## Mg3Se2S (No. 36)
HSE06 hybrid DFT results
theoretical electronic band gap: 3.85 eV

## Sr3Ge2Se7 (No. 14)
HSE06 hybrid DFT results
theoretical electronic band gap: 2.50 eV

## Mg2HgZnSe4 (I-42m), start: r²SCAN
GW (G₀W₀@r²SCAN) results
theoretical electronic band gap: 2.55 eV

## Cd4GeSe6 (No. 9)
DD-r²SCANH with spin-orbit coupling results
theoretical electronic band gap: 1.92 eV
experiment: band gap = 1.77 eV (single crystal, direct, photocurrent quantum yield spectra)